Simulation summary

Pt2Te3 (No. 166) / r2SCAN+rVV10 / ΔEf -0.4 eV/atom